{"compound": "InAuNiSn", "space_group": "P3m1, #156", "method": "r2SCAN meta-GGA", "a-axis lattice constant [angstrom]": 4.152, "cell parameter along the c axis [angstrom]": 5.237, "D_calc [g/cm³]": 10.39, "average nearest-neighbour interatomic distance [angstrom]": 2.625, "shortest In–X distance (X in the first shell) [angstrom]": 2.659, "distance from In to its farthest first-shell neighbor [angstrom]": 2.815}
{"compound": "B3P2Sb", "space_group": "P3m1", "system": "-0.75% biaxial strain in the (0001) plane", "method": "revTPSS", "strain energy per atom [meV/atom]": 1.754, "mean biaxial stress (tension positive) [GPa]": -2.663}
{"compound": "Au2ZnGeTe4", "space_group": "I-42m, #121", "method": "DFT (PBEsol)", "density of states within about 0.2 eV of the Fermi energy [states/eV per atom]": 0.225, "GH [GPa]": 16.02, "E_Hill [GPa]": 43.74, "c11 [GPa]": 67.48, "c12 [GPa]": 45.66, "c13 [GPa]": 48.53}
{"compound": "NaSr2LaSe4", "space_group": "P2/m", "system": "-0.5% biaxial strain in the (001) plane", "method": "PET-OMAD-S (machine-learned potential)", "cell volume per atom [Å³/atom]": 28.7}